compound  space group  method  smallest first-neighbour distance of silicon [Å]  first-shell Si bond distance (max.) [Å]
Pd2NiSi4  C2/m  DFT-r2SCAN  2.328  2.512
Pd3Si4  C2/m, no. 12  DFT-r2SCAN  2.332  2.778
Y2Al3Si2  C2/m  DFT-r2SCAN  2.374  2.998
TaSi2  C2/m, no. 12  DFT-r2SCAN  2.517  2.807
Ge3Si  P21/m, no. 11  DFT-r2SCAN  2.383  2.420
Ag2ZnSiS4  Pc  DFT-HSE06  2.127  2.135
Ru6Al4SiGe  C2/m, no. 12  DFT-r2SCAN  2.507  2.574
Hf3Si3N8  C2, no. 5  DFT-r2SCAN  1.694  1.856
Co6SiGe3  Cm, no. 8  DFT-r2SCAN  2.256  2.448